First-principles data

According to r2SCAN ΔSCF on r2SCAN+rVV10 geometries, a surface Ru atom (bonded to 9 Ru, and to N of the adsorbate; 0.1 Å above the adsorbate-free surface's top heavy atom; one of 3 alike) beside intact adsorbed Ta(NtBu)(NEt2)3 on clean (0001) surface of ruthenium (coverage 0.63 per nm²) (remark: its lab check passed, but had no case like this) has a core-level Ru 3d5/2 binding energy (from the Fermi level, calibrated to one measured line) of 279.80 eV, a core-level Ru 3d5/2 binding-energy shift (relative to the substrate's own line) of -0.20 eV, an initial-state part of the Ru 3d5/2 shift (relative to the substrate's own line) of -0.13 eV and a final-state (screening) part of the Ru 3d5/2 shift (relative to the substrate's own line) of -0.07 eV.